- IrCoPdSi₆ (P3m1), at 4.5 GPa: PBEsol density of states within about 0.2 eV of the Fermi level 0.234 states/eV per atom
- Co₂NiIn (I4/mmm): PBE net magnetic moment 0.82 μB per atom